DFT results

aqueous [Hf(C4H4O6)(H2O)6]²⁺, square antiprismatic, singlet, ligand bound by 1 alcohol O and 1 carboxyl O, protonated at alcohol O and carboxyl O; ligand, in any protonation state: L-tartrate by B3LYP-D4/C-PCM with no outer waters => O-H bond length of the most positive H 0.972 Å, zero-point energy 640.1 kJ/mol, coordination number of Hf 8
aqueous [In(C3H11N2)(OH)(H2O)4]³⁺ ion, octahedral, singlet, ligand bound by 1 amine N, protonated at amine N; ligand, in any protonation state: 1,3-diaminopropane by B3LYP-D4/C-PCM with no outer waters => O-H bond length of the most positive H 0.973 Å, zero-point energy 706.6 kJ/mol, coordination number of In 6
aqueous [MoO(OH)5]²⁻ ion, distorted octahedral geometry, doublet spin state by B3LYP-D4/C-PCM with no outer waters => O-H bond length of the most positive H 0.969 Å, zero-point energy 173.8 kJ/mol, coordination number of Mo 6
aqueous [Fe(NH3)4(H2O)2]³⁺ ion, spin-5/2 octahedral complex by B3LYP-D4/C-PCM with no outer waters => O-H bond length of the most positive H 0.974 Å, zero-point energy 532.0 kJ/mol, coordination number of Fe 6